{"formula": "Na14LiBa14N6", "sg": "Fm-3m", "case": "(110) surface, ending in half a plane of Na over 2 Ba, half a plane of Na, 2 Ba, half a plane of Na and 2 N", "xc": "DFT-r2SCAN", "Δz of surface Na (positive away from the slab center) [angstrom]": -0.44}